BaSrPb2O6 in Imm2, +1.5% shear strain between [100] and [010]
functional: PBE0@PBE
calculated band gap: 1.46 eV